- MoMn2B4 (Immm), (100) slab, 6.0 Å film: DFT-PBEsol calculated Eg 0.00 eV
- SrZnGa2 (Cmcm), (001) surface, 10.1 Å film: PET-OMAD-S (machine-learned potential) E_surf 0.87 J/m2
- Hf4Zr3N8 (C2/m), neutral B interstitial, 30-atom cell: DFT (r2SCAN) maximum host-atom displacement 0.448 angstrom
- ordered CuIn0.5Al0.5S2 (I-42m): DFT (r2SCAN) V/N 19.7 Å³ per atom
- Ti5Al2N3 (R-3m), neutral Ti interstitial, 40-atom cell: DFT-PBEsol density of states within about 0.4 eV of the Fermi energy 0.497 states/eV per atom
- InGa4ScN6 (Pmm2): MACE-MPA-0 (machine-learned potential) bulk elastic modulus 139 GPa
- TlCuZrSe3 (Cmcm), neutral Zr-on-Tl antisite, 36-atom cell: hybrid DFT (HSE06) calculated largest energy gap near the Fermi level 0.542 eV, calculated energy gap between occupied and unoccupied states 0.000 eV
- MgHfN2 (R-3m), (10-10) slab, 5.5 Å film: GAM calculated Eg 0.00 eV